Simulation summary

Task: estimate the DFT-HSE06 result for ordered CaSe0.25S0.75 (Pm-3m, #221).
Answer: calculated band gap 3.30 eV